1. amorphous InGaZnO4, O atom (bonded to 1 In, 1 Ga and 2 Zn; 3.94 Å from the defect) at an O vacancy (charge +2; the missing O was bonded to 1 In and 3 Zn; nearest metals Zn at 2.0 Å, In at 2.2 Å, Zn at 2.4 Å, Zn at 2.7 Å and Zn at 3.3 Å): HSE06 on r2SCAN geometries (remark: such values missed their lab check; a learned potential made the glass; includes a lasting rearrangement of the glass; the sign means little, as η is near 1) oxygen-17 quadrupolar coupling C_Q 3.08 MHz